| crystal | space group | method | result |
|---|---|---|---|
| La2Co2Al | Cmmm | r2SCAN | field gradient Vzz (La) 13.0 ×10²¹ V/m²; field gradient's asymmetry (La) 0.71; quadrupole coupling size (La) 64.9 MHz; highest NQR line (La) 13.2 MHz; field gradient Vzz (Co) -3.46 ×10²¹ V/m²; field gradient's asymmetry (Co) 0.38 |
| tetragonal Mn1 Ru1 Sc1 Si2 | I-4m2 | r2SCAN | field gradient Vzz (Sc) -1.88 ×10²¹ V/m²; field gradient's asymmetry (Sc) 0.00; quadrupole coupling size (Sc) 9.99 MHz; highest NQR line (Sc) 2.14 MHz; field gradient Vzz (Mn) 3.41 ×10²¹ V/m²; field gradient's asymmetry (Mn) 0.00 |
| BaAu4In2 | I4/mmm | r2SCAN | field gradient Vzz (Ba) -1.98 ×10²¹ V/m²; field gradient's asymmetry (Ba) 0.00; quadrupole coupling size (Ba) 11.3 MHz; highest NQR line (Ba) 5.65 MHz; field gradient Vzz (In) 0.77 ×10²¹ V/m²; field gradient's asymmetry (In) 0.00 |
| tetragonal Ag2 Sc1 Zr1 | P4mm | r2SCAN | field gradient Vzz (Sc) 2.12 ×10²¹ V/m²; field gradient's asymmetry (Sc) 0.00; quadrupole coupling size (Sc) 11.3 MHz; highest NQR line (Sc) 2.42 MHz; field gradient Vzz (Zr) 4.65 ×10²¹ V/m²; field gradient's asymmetry (Zr) 0.00 |
| tetragonal Cr3 Ir4 Ni1 | I4/mmm | r2SCAN | field gradient Vzz (Ni) -0.87 ×10²¹ V/m²; field gradient's asymmetry (Ni) 0.00; quadrupole coupling size (Ni) 3.41 MHz; highest NQR line (Ni) 1.70 MHz |
| orthorhombic Ag2 Au3 Ba8 | Cmmm | r2SCAN | field gradient Vzz (Ag) 1.86 ×10²¹ V/m²; field gradient's asymmetry (Ag) 0.99 |
| CuNiF4 | Pc | r2SCAN+U | field gradient Vzz (Cu) 24.3 ×10²¹ V/m²; field gradient's asymmetry (Cu) 0.74; quadrupole coupling size (Cu) 129 MHz; highest NQR line (Cu) 70.3 MHz; field gradient Vzz (Ni) -0.23 ×10²¹ V/m²; field gradient's asymmetry (Ni) 0.72 |
| monoclinic Br6 Cr1 Mn1 | C2/m | r2SCAN+U+rVV10 | field gradient Vzz (Mn) 0.82 ×10²¹ V/m²; field gradient's asymmetry (Mn) 0.97; quadrupole coupling size (Mn) 6.55 MHz; highest NQR line (Mn) 1.74 MHz; field gradient Vzz (Cr) -0.32 ×10²¹ V/m²; field gradient's asymmetry (Cr) 0.78 |
| rhombohedral ordered K₀.₂Na₀.₈Cl | R-3m | r2SCAN | field gradient Vzz (K) -1.72 ×10²¹ V/m²; field gradient's asymmetry (K) 0.00; quadrupole coupling size (K) 2.50 MHz; highest NQR line (K) 1.25 MHz |
| hexagonal ordered Mg₀.₂₅Zn₀.₇₅ | P6₃/mmc | r2SCAN | field gradient Vzz (Mg) -0.11 ×10²¹ V/m²; field gradient's asymmetry (Mg) 0.00; quadrupole coupling size (Mg) 0.526 MHz; highest NQR line (Mg) 0.158 MHz; field gradient Vzz (Zn) 1.64 ×10²¹ V/m²; field gradient's asymmetry (Zn) 0.57 |
| hexagonal Ba1 Cu1 Zn1 | P6₃/mmc | r2SCAN | field gradient Vzz (Ba) -6.68 ×10²¹ V/m²; field gradient's asymmetry (Ba) 0.00; quadrupole coupling size (Ba) 38.1 MHz; highest NQR line (Ba) 19.1 MHz; field gradient Vzz (Cu) 4.15 ×10²¹ V/m²; field gradient's asymmetry (Cu) 0.00 |
| rhombohedral Ir3 Mg2 Zr2 | R-3m | r2SCAN | field gradient Vzz (Mg) -1.59 ×10²¹ V/m²; field gradient's asymmetry (Mg) 0.00; quadrupole coupling size (Mg) 7.64 MHz; highest NQR line (Mg) 2.29 MHz; field gradient Vzz (Zr) 8.86 ×10²¹ V/m²; field gradient's asymmetry (Zr) 0.00 |